Computed values

formula  space group  system  experiment  theory  remark  result
cation-deficient wurtzite AlN with 2.08% of cation sites vacant to compensate Si on 6.25% of cation sites  -  (0001) film at -1% biaxial strain, one quasi-random Al44Si3N48 cell  -  r2SCAN+rVV10  not checked against measurements  lattice constant a 3.064 Å; lattice constant c 4.992 Å
Hf0.5Zr0.5O2 (polar orthorhombic Pca2₁) doped with Tm on 18.8% of the cation sublattice and charge-balanced by vacancies on 4.69% of O sites  -  stress-free, one quasi-random Hf13Zr13Tm6O61 cell  -  PBEsol  not checked against measurements; the polar phase is strongly distorted  lattice constant a 5.234 Å; lattice constant b 5.082 Å; lattice constant c 5.123 Å
wurtzite AlN alloyed with Sc at 16.7% of the cation sites  -  (0001) film at +1% biaxial strain, one quasi-random Al40Sc8N48 cell  -  LDA  not checked against measurements  lattice constant a 3.194 Å; lattice constant c 4.901 Å
hexagonal MoP  #187  WC-type structure  a = 3.23 Å (hP2)  r2SCAN  -  lattice constant a 3.235 Å; lattice constant c 3.182 Å
zinc blende AlN co-doped with 25% Mg and 12.5% Ta on the cation sites  -  stress-free, one quasi-random Al30Mg12Ta6N48 cell  -  r2SCAN+rVV10  not checked against measurements  lattice constant a 4.505 Å
wurtzite AlN with In on 41.7% of the cation sites  -  stress-free, one quasi-random Al28In20N48 cell  -  PBEsol  not checked against measurements  lattice constant a 3.281 Å; lattice constant c 5.299 Å
strontium and tin co-doped AlN, rocksalt phase, at 4.17% and 4.17% of the cation sites, respectively  -  stress-free, one quasi-random Al44Sr2Sn2N48 cell  -  LDA  not checked against measurements  lattice constant a 4.102 Å
a (110) superlattice of rutile TiO2 and SnO2  -  2 and 1 cation planes in turn, stress-free, space group P2/m, the ideal rutile cell's axes a ≤ b  -  LDA  not checked against measurements; the rutile cell can't hold a distortion that may lower it  lattice constant a 4.626 Å; lattice constant b 4.637 Å; lattice constant c 3.013 Å; volume per formula unit 32.31 Å³; largest deviation of a cell angle from 90° 0.8 degrees